TiCo2Al in P4/mmm, -2.4% uniaxial strain along [001], other dimensions held by DFT-LDA -> mean density of states in a window of roughly ±0.2 eV centred on E_F 0.581 states/eV per atom, average band velocity magnitude at E_F 3.260 10⁵ m/s, E_strain 6.990 meV/atom, uniaxial tensile stress (negative in compression) -9.173 GPa
NbMoV2O8 in Pmmm by GGA-PBE -> unit cell dimension a 2.927 Å, b 6.671 Å, cell length c 6.754 Å, density ρ 5.272 g/cm³, mean nearest-neighbor separation 1.977 Å
alpha-Sn, under biaxial strain of +1% in the (001) plane, other dimensions fixed by PBE+D3(BJ) -> mean density of states in a window of roughly ±0.2 eV centred on E_F 0.074 states/eV per atom, E_strain 1.813 meV/atom, avg. in-plane stress (+ = tension) 0.770 GPa
SnGe5N8 in R-3m by PET-OMat-S (machine-learned potential) -> Voigt–Reuss–Hill shear modulus 144.0 GPa, Young's modulus (Voigt–Reuss–Hill average) 344.6 GPa, c11 411.1 GPa, c12 100.8 GPa, c13 64.63 GPa, c33 420.3 GPa
TiMoCo4 in F-43m, uniaxial strain ∥ [111]: +0.5% by optB88-vdW -> mean density of states in a window of roughly ±0.2 eV centred on E_F 1.755 states/eV per atom
Tl2Ga2S3Te, ultrathin sheet by GGA-PBEsol (remark: doubtful) -> E_vac − E_VBM 5.23 eV
GeNb2O6 in R3 by MACE-MPA-0 (machine-learned potential) -> average volume per atom 14.1 Å³ per atom
Pb2SSe in P4/nmm, under biaxial strain of +1.5% in the (001) plane by r²SCAN -> average volume per atom 28.9 Å³ per atom
In3GaAs4 in Cm by PET-MAD-S 1.6 (machine-learned potential) -> average volume per atom 27.0 Å³ per atom
hexagonal-diamond Ge in P63/mmc, +4.5% shear strain between [1-100] and [0001] by HSE (remark: doubtful: the step to a band edge, which was taken from another method's bands, may not hold here) -> theoretical band-gap energy 0.00 eV
half-Heusler HfNiSn by GGA-PBE -> theoretical min. direct gap 1.121 eV
Nb3Ru2NiC3 in Pmma by GGA-PBE -> theoretical lowest unoccupied minus highest occupied band energy on the Brillouin-zone sampling grid (can exceed the band gap, 0 if smaller than 0.1 eV) 0.00 eV